KNaCu₆S₄ [C2/m, no. 12] was studied in r2SCAN+rVV10, where its cell volume per atom equals 17 A^3/atom. CdGaF₅ [C2/c, no. 15] was studied in r2SCAN, where its cell volume per atom equals 14 A^3/atom.